Computed values

* Zr7Ta (space group Fm-3m): r2SCAN lightness (L*) 79, CIELAB red-green coordinate a* 3, CIE 1976 b* coordinate 3, chroma C* 4
* Ca3Cu2Zn4 (space group C2/m, #12): r2SCAN optical dielectric constant (real part, 633 nm) -14, Im(ε) at 633 nm 12
* Ba2CuGe (space group R3m, #160): r²SCAN+rVV10 elastic stiffness C11 42.9 GPa, elastic stiffness C12 7.1 GPa, elastic stiffness C13 3.7 GPa, elastic stiffness C33 29.7 GPa, elastic stiffness C44 1.4 GPa, elastic stiffness C14 0.7 GPa
* IrPtSn4 (space group P4/mmm, #123): r2SCAN modulus of elasticity in shear 39.8 GPa, modulus of elasticity 107 GPa, Poisson's ratio (μ) 0.35, theoretical density 10.9 g/cm3, bulk modulus (K) 119 GPa, universal anisotropy factor AU 0.00